Computed values

At the PBEsol level, the Y4Ge2N (001) surface (I4/mmm) (7.5 Å thick) shows a mean density of states in a window of roughly ±0.2 eV centred on EF of 0.711 states/eV per atom.

According to PBEsol, the CuCoTi2 (110) surface (Fm-3m) (4.2 Å thick) has a mean density of states in a window of roughly ±0.2 eV centred on EF of 1.266 states/eV per atom.

According to rev-vdW-DF2, ReMoSe4 (Cm) has a mean density of states in a window of roughly ±0.2 eV centred on EF of 0.438 states/eV per atom.

At the r2SCAN+SOC level, the MoW2Nb (010) surface (Immm) (6.7 Å thick) shows a mean density of states in a window of roughly ±0.2 eV centred on EF of 0.927 states/eV per atom.

At the PBEsol level, the (100) surface of Ti2WB2 (P4/mbm) (9.0 Å film) shows a mean density of states in a window of roughly ±0.2 eV centred on EF of 0.631 states/eV per atom.

At the HSE06 level, the Ir4RuY5 (110) surface (P4/mmm) (4.8 Å thick) (remark: doubtful) shows a mean density of states in a window of roughly ±0.2 eV centred on EF of 0.340 states/eV per atom.

At the r2SCAN+rVV10 level, the AgPt4 (110) surface (I4/m) (13.3 Å thick) shows a mean density of states in a window of roughly ±0.2 eV centred on EF of 1.277 states/eV per atom.

According to HSE06, the (110) surface of Ba3Ga2 (C2/c) (12.3 Å film) has a mean density of states in a window of roughly ±0.2 eV centred on EF of 0.673 states/eV per atom.

According to LDA, the ZrNi2Ge2 (100) surface (P4/nmm) (3.8 Å thick) has a mean density of states in a window of roughly ±0.2 eV centred on EF of 0.913 states/eV per atom.

At the r2SCAN level, the Cu6La2Sr (10-10) surface (P6/mmm) (6.4 Å thick) shows a mean density of states in a window of roughly ±0.2 eV centred on EF of 0.849 states/eV per atom.

According to r2SCAN, the In4CuPt2 (11-20) surface (R-3m) (6.4 Å thick) has a mean density of states in a window of roughly ±0.2 eV centred on EF of 0.492 states/eV per atom.

At the r2SCAN+SOC level, the (10-10) surface of SrAu2Cu (R-3m) (6.4 Å film) (remark: doubtful) shows a mean density of states in a window of roughly ±0.2 eV centred on EF of 0.379 states/eV per atom.